DFT results

stannite-type Cu2ZnGeTe4 by HSE06 → calculated direct band gap 0.52 eV, bandgap calculated with spin–orbit coupling (SOC) 0.17 eV